Simulation summary

crystal & symmetry & system & method & remark & result \\
\hline
C2H6N10O2 & P-1 & at 2 GPa & r²SCAN+D3(BJ) & without LO-TO splitting & maximum zone-center phonon frequency (no LO-TO splitting) 3054 cm^-1 \\
Ni2AgAl3 & P3m1 & - & GGA-PBEsol & - & formation energy from the elements -0.2 eV/atom \\
VPt4 & C2/m & - & HSE06 & doubtful: it includes the strain energy of another functional's geometry & formation energy from the elements -0.4 eV/atom \\
Li7Sn & P-1 & - & r²SCAN & - & volume per atom 19 Å³ per atom \\
BaCu2O3 & Cmmm & -1% biaxial strain in the (001) plane & HSE06 & - & mean density of states in a window of roughly ±0.2 eV centred on EF 0.180 states/eV per atom \\
Hf4GaS8 & F-43m & - & PET-OMat-S (machine-learned potential) & - & lowest zone-center optical phonon frequency (negative if imaginary) 64.69 cm^-1 \\
TaNbPd6 & P-6m2 & - & WC & - & mean density of states in a window of roughly ±0.2 eV centred on EF 0.525 states/eV per atom \\
Cu2Ge3 & P6_3/mmc & - & HSEsol & - & calculated energy gap 0.0 eV \\
Y2NiPdGe & Imm2 & - & PET-OMat-S (machine-learned potential) & without LO-TO splitting & maximum zone-center phonon frequency (no LO-TO splitting) 222 cm^-1 \\
CaCdMg4Cu4 & P-1 & - & r²SCAN & doubtful: it includes the strain energy of another functional's geometry & formation energy from the elements 0.0 eV/atom \\
AgCuHgSnTe4 & I-4 & +1.5% uniaxial strain along [100] & HSE06 & - & calculated energy gap 0.2 eV \\
LaNi7O12 & Im-3 & - & PBEsol+DMFT & - & calculated energy gap 0.0 eV \\